Simulation summary

| formula | symmetry | case | functional | remark | highest Γ-point phonon frequency [cm⁻¹] |
|---|---|---|---|---|---|
| Tl2Ga2SSe3 | P3m1 | - | PET-OMat-S+D3(BJ) (machine-learned potential) | without LO-TO splitting | 264 |
| TiW | Pm-3m | biaxially strained by +1% in the (001) plane, cell otherwise fixed | PBEsol | without LO-TO splitting | 239 |